According to r2SCAN+rVV10, the band of the bend of OH bonded to Si (mixed with the Si-O stretch of OH bonded to Si; one mode per cell) at the reacting site after the step O-H* + (O)2Hf(NEtMe)2* → (O)3Hf(NEtMe)* + HNEtMe (earlier: Hf(NEtMe)4 binds at O-H and loses NEtMe as HNEtMe, then the grafted group loses NEtMe as HNEtMe to another O-H) on amorphous SiO2 with 4.1 OH per nm² (1.5 nm² cell) (remark: such values missed their lab check in r2SCAN+rVV10; one small patch, and a learned potential made the glass; the product may have lower forms) has a band position (harmonic approximation) of 906 1/cm.

At the rev-vdW-DF2 level, the band of the wag of NH2 bonded to Hf (mixed with the torsion of NH2 bonded to Hf; 3 modes per cell) at the reacting site after the step N-HfCl(NH2)2* + NH3 → N-Hf(NH2)3* + HCl (earlier: HfCl4 binds at N-H and loses Cl as HCl, then NH3 replaces the grafted group's Cl with NH2, releasing HCl (twice)) on β-Si3N4(0001) with 6.0 NH2 and 6.0 NH per nm² (1.5 nm² cell) (remark: such values missed their lab check in r2SCAN+rVV10; the product may have lower forms; less sure, as it couples to atoms that were held) shows an intensity-weighted mean harmonic frequency of 445 1/cm.

According to GGA-PBEsol, the band of the symmetric Ge-H stretch of GeH3 bonded to Ge (one mode per cell) at the reacting site after the step Ge2H6(g) → Ge2H5* + H* (at the two atoms of one dimer (bare Si and bare Si)) on otherwise H-passivated Si(001)-(2×1) surface (cell area 2.4 nm²) (remark: the product may have lower forms) has a band position (harmonic approximation) of 2057 1/cm.

According to GGA-PBEsol, the band of the O-H stretch of hydrogen-bonded OH bonded to two Hf (the higher in wavenumber of 2 such; one mode per cell) at the reacting site after the step N-H* + MoO2Cl2 → N-MoO2Cl* + HCl on monoclinic HfO₂(001) surface after amination, with 3.8 bridging NH₂ per nm² and 3.8 bridging OH per nm² (cell area 1.1 nm²) (remark: such values missed their lab check in r2SCAN+rVV10; the product may have lower forms) has a band position (harmonic approximation) of 2652 1/cm.

According to rev-vdW-DF2, the band of the Zr-O stretch of O bonded to two Zn and Zr (one mode per cell) at the reacting site before the step O-ZrCl3* + H2O → O-ZrCl2(OH)* + HCl (earlier: ZrCl4 binds at O-H and loses Cl as HCl) on a-InGaZnO₄ with 6.9 surface OH sites per nm² (cell area 1.2 nm²) (remark: such values missed their lab check in r2SCAN+rVV10; one small patch, and a learned potential made the glass; other bonds also changed, which the equation doesn't show) has a band position (harmonic approximation) of 673 1/cm.

According to HSE06 at r2SCAN's lattice, a defect pair of a Sn-on-Ga substitution and a B-on-Ga substitution in zinc-blende AsGa (No. 216) (charge +1, Cs symmetry, local vibrational mode: the highest of 3) has a harmonic frequency calculated in the 64-atom host supercell with one k-point of 535 1/cm.

According to rev-vdW-DF2, the band of the O-H stretch of OH bonded to two Al (the lower in wavenumber of 2 such; one mode per cell) on a-Al₂O₃ with 7.2 surface OH sites per nm² (cell area 1.1 nm²) (remark: such values missed their lab check in r2SCAN+rVV10; one small patch, and a learned potential made the glass) has a band position (harmonic approximation) of 3591 1/cm.

At the rev-vdW-DF2 level, the band of the bend of CH bonded to two C and Ru (mixed with the bend of CH bonded to two C; the 2nd highest in wavenumber of 6 such; one mode per cell) at the reacting site before the step C5H5* + H* → CpH (earlier: CpH dissociates at a bond to H) on bare (0001)-oriented Ru (cell area 1.0 nm²) (remark: such values missed their lab check in r2SCAN+rVV10) shows a band position (harmonic approximation) of 1205 1/cm.